DFT results

According to DFT-HSE06, a random solid solution of Ba4Nb0.5Ta1.5O9 (P6_3/m) has a calculated band gap Eg of 5.4 eV. According to DFT-r2SCAN, a Sn-on-Ga substitution adjacent to a Sc-on-Ga substitution in GaN has an Eb for Sc_Ga⁰ + Sn_Ga⁺ → (Sc_Ga–Sn_Ga)⁺ (positive means attraction) of 0.00 eV. At the DFT-HSE06 level, F on O's site next to a vacancy of La in hexagonal La2O3 (P-3m1) (remark: the host may rearrange around F_O–v_La(+1); F_O–v_La can rearrange into a lower defect) shows a total magnetisation (charge state +1) of 1 Bohr magnetons. At the r2SCAN+rVV10 with HSE06 band edges level, Sb vacancy in CdGa4Sb4Se (R3m) (site 3a at 0 0 0.95, in the growth that favours it most) (remark: further charges may be stable) shows a ΔEf(q = -3) with the Fermi energy at the VBM of 4.16 eV. According to DFT-r2SCAN, the (100) surface of Ca4Ru2O9 (P21/c) (ending in half a plane of Ca over O and CaO) has an outward displacement of the outermost Ca atoms relative to the slab centre of -0.08 Å. At the DFT-r2SCAN level, the Mo2N7Sr5 (010) surface (P-1) (Sr termination above N and N) shows an outward displacement of the outermost Sr atoms relative to the slab centre of -0.19 Å. At the DFT-HSE06 level, a Ga-on-Sn substitution adjacent to a F-on-O substitution in α-OSn (remark: shallow levels aren't counted) shows a most positive stable charge state of 2 e and a min. stable charge state of 0 e. According to DFT-r2SCAN, the (111) surface of Cu2MoO4 (Fddd) (ending in half a plane of Cu over CuO3) has a directionally averaged tensile surface stress of -0.2 N/m. According to DFT-r2SCAN, cubic O3Re has a DOS(EF) (with SOC) of 0.21 per eV per atom. According to DFT-r2SCAN, a random solid solution of Zr0.975Ge0.025O2 (P2_1/c) has an enthalpy of mixing of 9.3 meV/atom, an interaction parameter of mixing Ω_mix of 1.149 eV per shared site, a crystallographic density Dx of 5.77 g cm⁻³ and a (V − V_Vegard)/V_Vegard of 0.3 %. According to DFT-HSE06, a random solid solution of Ca4Bi0.467P1.533O (I4/mmm) has a calculated Eg^SOC of 1.52 eV, a calculated direct gap Eg^dir of 2.06 eV, a calculated bowing parameter b of the energy gap of 0.58 eV and a SOC-corrected bandgap bowing parameter of 1.41 eV. At the DFT-r2SCAN level, a neutral vacant O site in CaLiO9P3 (P-1) (2i site at (0.48, 0.24, 0.58), O-rich conditions) shows an unrelaxed E_form of 5.50 eV and a change in net magnetic moment of 0.0 Bohr magnetons. According to r2SCAN+rVV10 with HSE06 band edges, a Li-on-Cd substitution in ordered Cd0.5Zn0.5Te (Cm) (on the 2a site, fractional coordinates 0.24, 0, 0.91) has an acceptor ionization energy (0/-) of 0.07 eV and a (0/-) defect level below the bottom of the conduction band of 1.77 eV. At the r2SCAN with HSE06 band edges level, a Nb-on-Ti substitution in Ba4O10Ti3 (Fmm2) (on the 4a site, fractional coordinates 0, 0, 0.49) (remark: further charges may be stable) shows a number of singly occupied orbitals in the +1 charge state of 0.00 and a number of singly occupied orbitals in the 0 charge state of 1. At the DFT-r2SCAN level, a self-trapped electron in ZnBeSi2N4 (I-4) (remark: no self-trapped carrier was found) shows an energy gain upon self-trapping of 0.00 eV. At the DFT-r2SCAN level, the Al2CaZn2 (001) surface (I4/mmm) (half a plane of Ca termination above Zn) shows a directionally averaged tensile surface stress of -0.4 N/m.